Simulation summary

r2SCAN+rVV10 shifted to the HSE06 gap predicts that Bi2InSe4Cl (space group C2/m) has a computed optical absorption onset relative to Eg of 0.36 eV, an absorption threshold for vertical transitions at α = 10 μm⁻¹ of 2.50 eV, an α_direct at λ = 589 nm of 1.4 per μm and a η_max of an ideal 0.5 μm thick solar cell (direct transitions only) of 17.1 %.
r2SCAN+U+rVV10 shifted to the HSE06 gap predicts that NaNiCl4 (space group P-1) has a computed optical absorption onset relative to Eg of 0.00 eV, an absorption threshold for vertical transitions at α = 10 μm⁻¹ of 1.53 eV and a η_max of an ideal 0.5 μm thick solar cell (direct transitions only) of 33.2 %.
r2SCAN+rVV10 shifted to the HSE06 gap predicts that MgHgTe2 (space group R3m) has a computed optical absorption onset relative to Eg of 0.03 eV, an absorption threshold for vertical transitions at α = 10 μm⁻¹ of 2.04 eV, an α_direct at λ = 589 nm of 11 per μm and a η_max of an ideal 0.5 μm thick solar cell (direct transitions only) of 30.2 %.
r2SCAN+rVV10 shifted to the HSE06 gap predicts that Ag5PSe4Br2 (space group Amm2) has a computed optical absorption onset relative to Eg of 0.31 eV, an absorption threshold for vertical transitions at α = 10 μm⁻¹ of 2.80 eV, an α_direct at λ = 589 nm of 0.50 per μm and a η_max of an ideal 0.5 μm thick solar cell (direct transitions only) of 16.1 %.
r2SCAN+U+rVV10 shifted to the HSE06 gap gives Tl2MnBr5 (space group Cm) a computed optical absorption onset relative to Eg of 0.15 eV, an absorption threshold for vertical transitions at α = 10 μm⁻¹ of 1.37 eV, an α_direct at λ = 589 nm of 15 per μm and a η_max of an ideal 0.5 μm thick solar cell (direct transitions only) of 28.2 %.
r2SCAN+rVV10 shifted to the HSE06 gap gives La2GeBr2 (space group P-3m1) a computed optical absorption onset relative to Eg of 0.13 eV, an absorption threshold for vertical transitions at α = 10 μm⁻¹ of 0.93 eV, an α_direct at λ = 589 nm of 23 per μm and a η_max of an ideal 0.5 μm thick solar cell (direct transitions only) of 19.8 %.
r2SCAN+rVV10 shifted to the HSE06 gap predicts that Ba2CuUS5 (space group Cmc21) has a computed optical absorption onset relative to Eg of 0.09 eV, an absorption threshold for vertical transitions at α = 10 μm⁻¹ of 2.45 eV, an α_direct at λ = 589 nm of 6.9 per μm and a η_max of an ideal 0.5 μm thick solar cell (direct transitions only) of 28.9 %.
r2SCAN shifted to the HSE06 gap gives La3Ta2O2N5 (space group I4/mmm) a computed optical absorption onset relative to Eg of 0.15 eV, an absorption threshold for vertical transitions at α = 10 μm⁻¹ of 2.63 eV, an α_direct at λ = 589 nm of 7.0 per μm and a η_max of an ideal 0.5 μm thick solar cell (direct transitions only) of 28.6 %.
r2SCAN+rVV10 shifted to the HSE06 gap predicts that Ge2TeS2 (space group Cc) has a computed optical absorption onset relative to Eg of 0.37 eV, an absorption threshold for vertical transitions at α = 10 μm⁻¹ of 2.49 eV, an α_direct at λ = 589 nm of 0.00 per μm and a η_max of an ideal 0.5 μm thick solar cell (direct transitions only) of 13.8 %.
r2SCAN shifted to the HSE06 gap gives Li3Pu2Cl8 (space group P-1) a computed optical absorption onset relative to Eg of 0.00 eV, an absorption threshold for vertical transitions at α = 10 μm⁻¹ of 0.43 eV, an α_direct at λ = 589 nm of 0.091 per μm and a η_max of an ideal 0.5 μm thick solar cell (direct transitions only) of 4.0 %.
r2SCAN+U shifted to the HSE06 gap predicts that Ag2MnPdCl6 (space group R3) has a computed optical absorption onset relative to Eg of 0.19 eV, an absorption threshold for vertical transitions at α = 10 μm⁻¹ of 2.48 eV, an α_direct at λ = 589 nm of 0.00 per μm and a η_max of an ideal 0.5 μm thick solar cell (direct transitions only) of 14.0 %.
r2SCAN+rVV10 shifted to the HSE06 gap gives Rb3Sr2NpS6 (space group C2/m) a computed optical absorption onset relative to Eg of 0.61 eV, an absorption threshold for vertical transitions at α = 10 μm⁻¹ of 2.88 eV, an α_direct at λ = 589 nm of 0.11 per μm and a η_max of an ideal 0.5 μm thick solar cell (direct transitions only) of 10.7 %.